When Ge$_2$BiSbS$_5$ in Cm is calculated with r²SCAN, the electron effective mass is 0.30 electron masses.